Computed values

HSE06 predicts that an O atom (bonded to 1 N at 1.20 Å and 1 Zr at 2.35 Å with an angle of 135°; bonded to the added N; 0.6 Å into the amorphous SiO2 from the interface) at an O vacancy with added N (charge +5; 1.0 Å into the amorphous SiO2 from the interface) in a stack of orthorhombic Hf0.5Zr0.5O2(100) film on an amorphous SiO2 substrate (remark: one small model of the interface; the alloy is an ordered stand-in; includes a wider rearrangement of the stack; atoms move off their sites; the passivant doesn't stay bonded at the defect) has a net charge on O from ground-state IAO population analysis of -0.31 e.
r²SCAN molecular dynamics gives one impact of a neutral 25 eV Ar atom on GaN(0001) with 0.75 ML Cl (three per four top-layer Ga atoms) (incident along the normal, aimed at a point 0.1 Å from the middle of the widest gap between the top atoms, on a line that passes 0.89 Å from Ga 0.1 Å below the top and 0.96 Å from N 0.7 Å below the top, slab at 0 K, depths below the host's highest atom, negative above it) (remark: one trajectory, not a mean) a depth of the incident particle at 1.2 fs of -4.77 angstrom, a depth of the incident particle at 7.1 fs of -4.12 angstrom, a depth of the incident particle at 13 fs of -3.47 angstrom, a depth of the incident particle at 19.1 fs of -2.83 angstrom, a depth of the incident particle at 25.6 fs of -2.18 angstrom and a depth of the incident particle at 32.5 fs of -1.54 angstrom.